Ba2 Pt1 Zn7 [P-4m2, tetragonal] was studied in r2SCAN, where its unscreened plasma energy of free electrons equals 4.39 eV, its least unscreened plasma energy over polarisations equals 3.33 eV, its lowest plasmon equals 10.13 eV, its plasmonic quality −ε1/ε2 at 633 nm equals 0.76, its sunlight absorbed by an opaque piece equals 31 % and its daylight through a 10 nm film equals 31 %.